Task: estimate the HSE06 result for Hf6N6TeS2 (P-31m) (remark: without LO-TO splitting).
Answer: top zone-centre optical mode 691 cm^-1

Q: What does PBEsol give for Cd4MgS4Te (Imm2) (remark: without LO-TO splitting)?
A: The top zone-centre optical mode is 338 cm^-1.

Task: estimate the MACE-MPA-0+D3(BJ) (machine-learned potential) result for C3H7NO2Se (P2_12_12_1) (remark: without LO-TO splitting).
Answer: top zone-centre optical mode 3163 cm^-1

Q: What does rVV10 give for C12H24N2Te2 (P-1) (remark: without LO-TO splitting)?
A: The top zone-centre optical mode is 3115 cm^-1.

Q: What does r2SCAN give for CaCoNiGe2 (calcium cobalt nickel germanide) (I-4m2) (remark: without LO-TO splitting)?
A: The top zone-centre optical mode is 272 cm^-1.

Task: estimate the MACE-MPA-0 (machine-learned potential) result for intermetallic Fe5Co2Pt (R3m) (remark: without LO-TO splitting).
Answer: top zone-centre optical mode 253 cm^-1

Q: What does SevenNet-l3i5 (machine-learned potential) give for Ge5SnS5Te (P3m1) (remark: without LO-TO splitting)?
A: The top zone-centre optical mode is 311 cm^-1.

Task: estimate the SevenNet-l3i5 (machine-learned potential) result for Zr2OF5 (I4/mmm) (remark: without LO-TO splitting).
Answer: top zone-centre optical mode 690 cm^-1

Q: What does HSE06 give for intermetallic NbIr2Al5 (I4/mmm) (remark: without LO-TO splitting)?
A: The top zone-centre optical mode is 395 cm^-1.

Q: What does HSE06 give for intermetallic Nb8Fe (Fmmm) (remark: without LO-TO splitting)?
A: The top zone-centre optical mode is 225 cm^-1.

Task: estimate the PET-MAD-S 1.6 (machine-learned potential) result for YScAl2N4 (yttrium scandium aluminum nitride) (I-4m2) (remark: without LO-TO splitting).
Answer: top zone-centre optical mode 679 cm^-1

Task: estimate the PBEsol result for CsMg3ZnPAs2 (Pmm2) (remark: without LO-TO splitting).
Answer: top zone-centre optical mode 324 cm^-1

Task: estimate the PBEsol result for intermetallic RhCo2Ni (Pmm2) (remark: without LO-TO splitting).
Answer: top zone-centre optical mode 289 cm^-1

Task: estimate the PET-OMat-S (machine-learned potential) result for antiperovskite La3InN (remark: without LO-TO splitting).
Answer: top zone-centre optical mode 286 cm^-1

Q: What does MACE-MPA-0 (machine-learned potential) give for K2AgAuSe2 (potassium silver gold selenide) (P-6m2) (remark: without LO-TO splitting)?
A: The top zone-centre optical mode is 152 cm^-1.

Q: What does MACE-MPA-0 (machine-learned potential) give for Zn2GePbAs4 (I-42m) (remark: without LO-TO splitting)?
A: The top zone-centre optical mode is 244 cm^-1.

Q: What does SevenNet-0 (machine-learned potential) give for CdCr2TiO6 (cadmium chromium titanium oxide) (R3) (remark: without LO-TO splitting)?
A: The top zone-centre optical mode is 629 cm^-1.

Task: estimate the MACE-MPA-0 (machine-learned potential) result for intermetallic UV2 (Fd-3m) (remark: without LO-TO splitting).
Answer: top zone-centre optical mode 235 cm^-1

Task: estimate the PBEsol result for PtCu15 (P-6m2) (remark: without LO-TO splitting).
Answer: top zone-centre optical mode 272 cm^-1

Task: estimate the PET-OMat-S (machine-learned potential) result for VCoFe6Pt2Ni6 (Cm) (remark: without LO-TO splitting).
Answer: top zone-centre optical mode 271 cm^-1

Q: What does MACE-MPA-0 (machine-learned potential) give for LiBaCoH6 (F-43m) (remark: without LO-TO splitting)?
A: The top zone-centre optical mode is 1842 cm^-1.

Q: What does SevenNet-l3i5 (machine-learned potential) give for intermetallic Nb5MoPt4 (P4/mmm) (remark: without LO-TO splitting)?
A: The top zone-centre optical mode is 206 cm^-1.

Q: What does PET-OMAD-S (machine-learned potential) give for CoPTe (P2_13) (remark: without LO-TO splitting)?
A: The top zone-centre optical mode is 358 cm^-1.

Task: estimate the rVV10 result for C12H4F4Br2O2 (P-1) (remark: without LO-TO splitting).
Answer: top zone-centre optical mode 3130 cm^-1